Calculated properties

CsGaHP3O10 (P2/c, No. 13) by r2SCAN meta-GGA => formation energy per atom -2.27 eV/atom
CeFe3Si2 (P6/mmm) by r2SCAN meta-GGA => formation energy per atom -0.35 eV/atom
LiErO2 (I41/amd, No. 141) by DFT (PBE) => formation energy per atom -2.96 eV/atom
NaAgAl2Te4 (I-4, No. 82) by r²SCAN+rVV10 => formation energy per atom -0.58 eV/atom
MnFeScTe3 (P-6c2, No. 188) by r2SCAN meta-GGA => formation energy per atom -0.62 eV/atom
TbCoH3 (Pm-3m) by DFT (PBE) => formation energy per atom -0.43 eV/atom
Sr2Os3B5 (C2) by r2SCAN meta-GGA => formation energy per atom -0.09 eV/atom
potassium triniobate (KNb3O8) (Cmcm, No. 63) by r²SCAN+rVV10 => formation energy per atom -2.88 eV/atom
SrCoGe2O6 (R-3) by r²SCAN+U => formation energy per atom -2.11 eV/atom
CaYCrO4 (Pc, No. 7) by r²SCAN+U => formation energy per atom -3.21 eV/atom
Li2TiCl5 (P2/m, No. 10) by r2SCAN meta-GGA => formation energy per atom -1.95 eV/atom
ScBeP (I41md) by r2SCAN meta-GGA => formation energy per atom -1.06 eV/atom
ordered GeTe0.5S0.5 (Cm, No. 8) by DFT (PBE) => formation energy per atom -0.14 eV/atom
TlScTe2 (R-3m, No. 166) by r²SCAN+rVV10 => formation energy per atom -1.08 eV/atom
Cu9O10 (P2/m, No. 10) by r2SCAN meta-GGA => formation energy per atom -0.71 eV/atom
iron(II) titanate (FeTiO3) (C2/c, No. 15) by r²SCAN+U => formation energy per atom -2.54 eV/atom [measured: FeTiO3 (R-3): formation enthalpy = -1246.4 kJ/mol (298 K)]